Calculations on HCOOH on hydroxylated bixbyite In2O3(111) with 3.4 bridging OH per nm² (undissociated, 0.56 molecules/nm²) with r²SCAN+rVV10 (remark: at best metastable, as a reacted form is lower in r2SCAN+rVV10) yield a shortest O_ads–In_surf bond distance of 2.12 Å, a shortest C_ads–O_surf bond distance of 1.42 Å, a closest H···O hydrogen-bonding contact from adsorbate O-H to the acceptor O of 1.75 Å, a largest Δr(C–O) upon adsorption of 0.140 Å, a largest Δr(O–H) upon adsorption of 0.027 Å and a largest Δr(C–H) upon adsorption of 0.002 Å.